DFT results

Ir(acac)(CO)2 adsorbed on Ir(111) precovered with 2.5 acac per nm², 1.61 nm² cell, acac: acetylacetonate by r2SCAN+rVV10//rev-vdW-DF2 (remark: the same calculation in rev-vdW-DF2 missed its lab check on clean surfaces) -> adsorption energy E_ads (negative = bound) -2.08 eV, change in E_ads with respect to the pristine surface (positive = less strongly bound) 1.49 eV
AlCl3 adsorbed on amorphous Si3N4 with 4.3 F and 4.3 NH per nm², coverage 0.86 per nm², intact by HSE06-D3//r2SCAN+rVV10 (remark: not checked against measurements; one small patch, and a learned potential made the glass; counts from the monomer, though the vapour can be largely dimers; the surface is metastable, as it has a lower form) -> adsorption energy (negative if bound) -1.89 eV
C2H6 adsorbed on the Si-terminated NiSi2(111) surface by RPBE//rev-vdW-DF2 (remark: the same calculation in rev-vdW-DF2 missed its lab check) -> adsorption energy E_ads (negative = bound) 0.11 eV, ΔEf [CH4(g)/H2(g) reference] 0.93 eV
SiH4 adsorbed on a bare MgO(100) slab, molecular adsorbate, areal density 0.71 nm⁻² by HSE06-D3//r2SCAN+rVV10 (remark: not checked against measurements) -> adsorption energy (negative if bound) -0.48 eV
EtI adsorbed on bare α-MoO3(010), molecular adsorbate, areal density 0.77 nm⁻² by ωB97M-V//r2SCAN+rVV10 (remark: not checked against measurements) -> adsorption energy (negative if bound) -0.35 eV
Si2H6 adsorbed on the Si-terminated TaSi2(10-12) surface by r2SCAN+rVV10//rev-vdW-DF2 (remark: the same calculation in rev-vdW-DF2 missed its lab check; an adsorbate has partly split) -> adsorption energy E_ads (negative = bound) -1.59 eV, ΔEf [SiH4(g)/H2(g) reference] -1.47 eV
BH3 on clean C54-TiSi2(001), molecular adsorbate, areal density 0.64 nm⁻² by optB88-vdW (remark: not checked against measurements; may include a relaxation of the slab itself; the thin slab distorts; counts from the monomer, though the vapour can be largely dimers; the surface is metastable, as it has a lower form; a bond of the surface opens) -> adsorption energy (negative if bound) -2.18 eV
PH3 adsorbed on bare NiSi(010), in the setting Pnma, whose b is the shortest axis, coverage 0.89 per nm², intact by r2SCAN+rVV10 (remark: not checked against measurements; the thin slab distorts; the surface is metastable, as it has a lower form; at best metastable, as a reacted form is lower in r2SCAN+rVV10) -> adsorption energy (negative if bound) -1.28 eV
hydroxylated bixbyite Y2O3(111) (3.1 bridging OH per nm²) with adsorbed H2S, molecular adsorbate, areal density 0.52 nm⁻² by RPA+rSE@PBEsol//r2SCAN+rVV10 (remark: not checked against measurements; at best metastable, as a reacted form is lower in r2SCAN+rVV10) -> adsorption energy (negative if bound) -0.55 eV
NiCp2 adsorbed on α-cristobalite SiO2(101) with 2.4 OSiMe3 and 2.4 OH per nm², coverage 0.61 per nm², intact by rev-vdW-DF2//r2SCAN+rVV10 (remark: not checked against measurements; one of several forms of this termination; at best metastable, as a reacted form is lower in r2SCAN+rVV10) -> adsorption energy (negative if bound) -0.41 eV
atomic Cl adsorbed on Rh(111) precovered with 7.9 CO per nm², 1.01 nm² cell by r2SCAN+rVV10//rev-vdW-DF2 (remark: the same calculation in rev-vdW-DF2 missed its lab check on clean surfaces; the slab's lower magnetic state isn't used) -> adsorption energy E_ads (negative = bound) -3.24 eV, change in E_ads with respect to the pristine surface (positive = less strongly bound) 0.58 eV
Cr(CO)6 on clean CoSi2(111) with a Si-Co-Si trilayer termination, molecular adsorbate, areal density 0.91 nm⁻² by r2SCAN+rVV10 (remark: not checked against measurements) -> adsorption energy (negative if bound) -0.39 eV